According to PBEsol, the band of the O-H stretch of hydrogen-bonded OH bonded to Si (one mode per cell) at the reacting site before the step O-Ru(C5H5)* + HCOOH → O-Ru(O2CH)* + CpH (earlier: RuCp2 binds at O-H and loses Cp as CpH) on hydroxylated α-cristobalite SiO2(101) (single silanols, 4.9 OH/nm²) (simulation cell of 1.6 nm²) (remark: such values missed their lab check in r2SCAN+rVV10) has a harmonic vibrational wavenumber ν̃ of 3278 1/cm.